Calculated properties

Calculations on a Tl3Lu electrode on a-ZrO2 with DFT-r2SCAN (remark: a learned potential made the glass; this method failed a lab check: effective work function on HfO₂) yield a Φm,eff of 3.62 eV. Calculations on a CoLa electrode on a-SiO2 with DFT-r2SCAN (remark: a learned potential made the glass) yield a Φm,eff of 2.90 eV, a work function of the separated electrode of 2.62 eV and an unrelaxed work of separation of 2.03 J m⁻². Calculations on a NbTi electrode on a-SiO2 with DFT-r2SCAN (remark: a learned potential made the glass) yield a Φm,eff of 3.93 eV, a work function of the separated electrode of 3.62 eV and an unrelaxed work of separation of 2.97 J m⁻². Calculations on a Ca3Ba electrode on a-HfO2 with DFT-r2SCAN (remark: a learned potential made the glass; this method failed a lab check: effective work function on HfO₂) yield a Φm,eff of 3.29 eV. With DFT-r2SCAN, we obtain for a Cu electrode on a-Al2O3 (remark: a learned potential made the glass; this method failed a lab check: effective work function on HfO₂) a Φm,eff of 4.11 eV. With DFT-r2SCAN, we obtain for an Au3Ti electrode on a-HfO2 (remark: a learned potential made the glass; this method failed a lab check: effective work function on HfO₂) a Φm,eff of 3.98 eV. With DFT-r2SCAN, we obtain for a Mg3Ir electrode on a-HfO2 (remark: a learned potential made the glass; this method failed a lab check: effective work function on HfO₂) a Φm,eff of 3.31 eV. With DFT-r2SCAN, we obtain for Ti3Cu on amorphous SiO2 (remark: a learned potential made the glass) a Φm,eff of 3.87 eV, a work function of the separated electrode of 3.58 eV and an unrelaxed work of separation of 2.45 J m⁻². Calculations on a Sr3Nb electrode on a-Al2O3 with DFT-r2SCAN (remark: a learned potential made the glass; this method failed a lab check: effective work function on HfO₂) yield a Φm,eff of 3.29 eV. With DFT-r2SCAN, we obtain for a Re3Zr electrode on a-ZrO2 (remark: a learned potential made the glass; this method failed a lab check: effective work function on HfO₂) a Φm,eff of 3.91 eV. Calculations on Ni3Sc on amorphous HfO2 with DFT-r2SCAN (remark: a learned potential made the glass; this method failed a lab check: effective work function on HfO₂) yield a Φm,eff of 3.87 eV. With DFT-r2SCAN, we obtain for a PtSc electrode on a-ZrO2 (remark: a learned potential made the glass; this method failed a lab check: effective work function on HfO₂) a Φm,eff of 3.67 eV. Calculations on a Bi3Cu electrode on a-HfO2 with DFT-r2SCAN (remark: a learned potential made the glass; this method failed a lab check: effective work function on HfO₂) yield a Φm,eff of 4.47 eV. Calculations on a MnRh electrode on a-Al2O3 with DFT-r2SCAN (remark: a learned potential made the glass; this method failed a lab check: effective work function on HfO₂) yield a Φm,eff of 4.54 eV. Calculations on a RhSb electrode on a-HfO2 with DFT-r2SCAN (remark: a learned potential made the glass; this method failed a lab check: effective work function on HfO₂) yield a Φm,eff of 4.76 eV. Calculations on a Hf3W electrode on a-ZrO2 with DFT-r2SCAN (remark: a learned potential made the glass; this method failed a lab check: effective work function on HfO₂) yield a Φm,eff of 3.74 eV. Calculations on a BaSb electrode on a-ZrO2 with DFT-r2SCAN (remark: a learned potential made the glass; this method failed a lab check: effective work function on HfO₂) yield a Φm,eff of 3.58 eV. With DFT-r2SCAN, we obtain for a TlZr electrode on a-HfSiO4 (remark: a learned potential made the glass; this method failed a lab check: effective work function on HfO₂) a Φm,eff of 4.00 eV. Calculations on Ta on amorphous Al2O3 with DFT-r2SCAN (remark: a learned potential made the glass; this method failed a lab check: effective work function on HfO₂) yield a Φm,eff of 3.81 eV. Calculations on a Pt3Ni electrode on a-HfO2 with DFT-r2SCAN (remark: a learned potential made the glass; this method failed a lab check: effective work function on HfO₂) yield a Φm,eff of 4.97 eV. With DFT-r2SCAN, we obtain for a NiTi electrode on a-SiO2 (remark: a learned potential made the glass) a Φm,eff of 3.86 eV, a work function of the separated electrode of 3.66 eV and an unrelaxed work of separation of 2.24 J m⁻². Calculations on a La3Ni electrode on a-HfO2 with DFT-r2SCAN (remark: a learned potential made the glass; this method failed a lab check: effective work function on HfO₂) yield a Φm,eff of 3.35 eV. With DFT-r2SCAN, we obtain for a CaNb electrode on a-HfO2 (remark: a learned potential made the glass; this method failed a lab check: effective work function on HfO₂) a Φm,eff of 3.24 eV. With DFT-r2SCAN, we obtain for a NbTc electrode on a-Al2O3 (remark: a learned potential made the glass; this method failed a lab check: effective work function on HfO₂) a Φm,eff of 4.02 eV. With DFT-r2SCAN, we obtain for La3Mg on amorphous SiO2 (remark: a learned potential made the glass) a Φm,eff of 3.23 eV and a work function of the separated electrode of 2.81 eV. Calculations on a MoW electrode on a-HfO2 with DFT-r2SCAN (remark: a learned potential made the glass; this method failed a lab check: effective work function on HfO₂) yield a Φm,eff of 3.90 eV. Calculations on a Ni electrode on a-Al2O3 with DFT-r2SCAN (remark: a learned potential made the glass; this method failed a lab check: effective work function on HfO₂) yield a Φm,eff of 4.54 eV. Calculations on an AgHf electrode on a-SiO2 with DFT-r2SCAN (remark: a learned potential made the glass) yield a Φm,eff of 3.86 eV, a work function of the separated electrode of 3.87 eV and an unrelaxed work of separation of 0.909 J m⁻². With DFT-r2SCAN, we obtain for OsRe on amorphous HfSiO4 (remark: a learned potential made the glass; this method failed a lab check: effective work function on HfO₂) a Φm,eff of 4.61 eV. With DFT-r2SCAN, we obtain for an AuNi electrode on a-ZrO2 (remark: a learned potential made the glass; this method failed a lab check: effective work function on HfO₂) a Φm,eff of 4.60 eV. With DFT-r2SCAN, we obtain for an AgMo electrode on a-HfSiO4 (remark: a learned potential made the glass; this method failed a lab check: effective work function on HfO₂) a Φm,eff of 4.03 eV. With DFT-r2SCAN, we obtain for an AuZr electrode on a-ZrO2 (remark: a learned potential made the glass; this method failed a lab check: effective work function on HfO₂) a Φm,eff of 3.71 eV.